First-principles data

OH-terminated α-cristobalite SiO2(101) with 4.9 single Si-OH groups per nm², band of the O-H stretch of hydrogen-bonded OH bonded to Si (one mode per cell) at the reacting site after the step Hf-O-H* + SiMe3(NMe2) → Hf-O-SiMe3* + HNMe2 (earlier: HfCl4 binds at O-H and loses Cl as HCl, then H2O replaces the grafted group's Cl with OH, releasing HCl (three times)), computational cell 1.6 nm² in area; GGA-PBEsol (remark: not checked against measurements; another conformer than in r2SCAN+rVV10; a dipole slope is far from the other methods'; the product may have lower forms); infrared intensity (per cell, field normal to the surface) 210 km/mol